Calculated properties

RPBE run on Si diffusion along the Σ13 (510)[001] symmetric tilt grain boundary in fcc Al (remark: the same calculation in r2SCAN missed its lab check) finished: segregation energy, E_seg, with respect to the most stable bulk site in Al (negative for attraction) = -0.33 eV